Ca2RhIr3Sn4 (P-4m2) by DFT (r2SCAN) → calculated E_gap 0.0 eV
tetragonal Fe5Zn2Ga (#139) by DFT (r2SCAN) → lightness in the CIE L*a*b* color space 81, CIE 1976 a* coordinate 1, CIE b* 4, C*ab 4
orthorhombic VFePt2 (#59) by DFT (r2SCAN) → bulk modulus B 208 GPa
tetragonal Ca2Pt4Ga3Si (#115) by DFT (r2SCAN) → Bader volume averaged over Ca sites 13.4 Å3, Bader volume averaged over Pt sites 25.0 Å3, Bader volume averaged over Ga sites 14.2 Å3, Bader volume averaged over Si sites 13.6 Å3
Ni2SnGe (P-6m2) by DFT (r2SCAN) → density of states at the Fermi energy including spin-orbit interaction 0.48 per eV per atom
monoclinic Mn2Ga9 (#14) by DFT (r2SCAN) → atomic volume 17 Å^3/atom
tetragonal RbPb2Ta3O10 (#123) by DFT (r2SCAN) → valence-band hole effective mass within the ab plane 0.52 m₀
orthorhombic NbCrFe (#74) by r2SCAN + spin-orbit coupling → MCA constant 0.54 MJ/m³, magnetocrystalline anisotropy (MCA) 0.093 meV per magnetic atom
IrPt5Zn6 (P2/m) by DFT (r2SCAN) → iridium 5d density of states at the Fermi energy per eV per iridium atom 0.50, platinum 5d density of states at the Fermi energy per eV per platinum atom 0.20, zinc 3d density of states at the Fermi energy per eV per zinc atom 0.011
RbNbO(SO4)2 (Pnma) by DFT (r2SCAN) → 2p orbital population per O atom (occupied states) 4.8, O 2p-band center vs. VBM (occupied states) -2.69 eV
rhombohedral CaSc3Pd8 (#160) by DFT (r2SCAN) → real part of the dielectric function at 633 nm -3.9, dielectric loss factor ε″ at 633 nm wavelength 23
monoclinic CsMnSe2 (#15) by hybrid DFT (HSE06) → calculated E_gap 1.1 eV
HfTiZnN (Cmcm) by DFT (r2SCAN) → elastic stiffness C44 101 GPa, elastic stiffness C55 119 GPa, elastic stiffness C66 129 GPa
rhombohedral Cu3Mo4O12 (#148) by r2SCAN+U → electron effective mass 0.55 m₀
monoclinic Na2Pb3ThSe6 (#12) by r2SCAN+rVV10 → electron effective mass 0.33 m₀
tetragonal Ti5Ni4Ir (#123) by DFT (r2SCAN) → titanium 3d density of states at the Fermi energy per eV per titanium atom 0.88, nickel 3d density of states at the Fermi energy per eV per nickel atom 0.51, iridium 5d density of states at the Fermi energy per eV per iridium atom 0.20